compound & space group & functional & cell volume per atom [A^3/atom] \\
\hline
Ga3C & P-3m1, no. 164 & r²SCAN & 16.3 \\